Calculated properties

Compound; Symmetry; System; Theory; Result
Cu5Ta4; #139; -; DFT-LDA; density of states within about 0.2 eV of the Fermi energy 0.636 states/eV per atom
Al5Ni2RuCo2; #99; -; r2SCAN meta-GGA; "density of states within about 0.2 eV of the Fermi energy 0.367 states/eV per atom; spin polarization P close to the Fermi level 22.75 %; highest spin moment of any atom 0.679 μ_B"
CSi7; P-4m2; -; GFN1-xTB (tight binding); density of states within about 0.2 eV of the Fermi energy 0.043 states/eV per atom
Pd3V4Ti2; #42; [010]–[001] shear strain: +3%; HSE06 hybrid DFT; "density of states within about 0.2 eV of the Fermi energy 0.701 states/eV per atom; elastic strain energy 3.490 meV per atom; σ_shear 2.513 GPa"
Ru8Mo; #139; with the lattice vectors of MoNi8; r2SCAN meta-GGA; density of states within about 0.2 eV of the Fermi energy 0.712 states/eV per atom
VMo8; I4/mmm; -; DFT-LDA; density of states within about 0.2 eV of the Fermi energy 0.556 states/eV per atom
BiZnCaSb; #139; +1% equibiaxial strain in (100); DFT (PBEsol); "density of states within about 0.2 eV of the Fermi energy 0.208 states/eV per atom; elastic strain energy 0.593 meV per atom; average in-plane normal stress (+ tensile, − compressive) 0.482 GPa"
W4Ti; #69; -; TM; density of states within about 0.2 eV of the Fermi energy 0.646 states/eV per atom
Cu2MgBaP2; #164; +1.5% equibiaxial strain in (10-10); HSE06 hybrid DFT; density of states within about 0.2 eV of the Fermi energy 0.037 states/eV per atom
MoPt2-type Pt2V; #71; -; DFT (PBEsol); "density of states within about 0.2 eV of the Fermi energy 0.682 states/eV per atom; mean Fermi speed 4.666 10⁵ m/s; G_Hill 133.7 GPa; VRH Young's modulus 345.9 GPa; VRH Poisson's ratio 0.293; vL (polycrystal) 5.151 km/s"
Ir2Au3PtFe2; #47; -; DFT (PBEsol); "density of states within about 0.2 eV of the Fermi energy 1.014 states/eV per atom; spin polarization P close to the Fermi level -49.13 %; highest spin moment of any atom 3.150 μ_B"
MnPt6In; P4/mmm; +5.4% shear strain between [110] and [001]; WC; "density of states within about 0.2 eV of the Fermi energy 0.777 states/eV per atom; spin polarization P close to the Fermi level 14.33 %; highest spin moment of any atom 3.592 μ_B"
WZr8; #139; -1% equibiaxial strain in (001); HSE12; density of states within about 0.2 eV of the Fermi energy 1.187 states/eV per atom
Mn7Co; R-3m; -; AM05; "density of states within about 0.2 eV of the Fermi energy 1.468 states/eV per atom; spin polarization P close to the Fermi level 67.94 %; highest spin moment of any atom 2.186 μ_B"
ZnCaSi; #194; -; N12-SX; density of states within about 0.2 eV of the Fermi energy 0.136 states/eV per atom
YHfGe; P4/nmm; on the lattice of YTiGe; GAM; density of states within about 0.2 eV of the Fermi energy 0.879 states/eV per atom